r2SCAN run on Sr2NbO4 (I4/mmm), -1% [110] uniaxial strain (remark: without LO-TO splitting) finished: top zone-centre optical mode = 639 1/cm
PBEsol run on GaAlNP (P3m1), +1.5% [0001] uniaxial strain (remark: without LO-TO splitting) finished: top zone-centre optical mode = 641 1/cm
r2SCAN run on HfNiP (P-6m2), biaxial ε∥ = +2.4%, (0001) plane (remark: without LO-TO splitting) finished: top zone-centre optical mode = 395 1/cm
r2SCAN run on Mn2CoAl (F-43m), biaxial ε∥ = -1.5%, (110) plane (remark: doubtful: the run may have ended in a false, metastable or unconverged electronic or spin state; without LO-TO splitting) finished: top zone-centre optical mode = 361 1/cm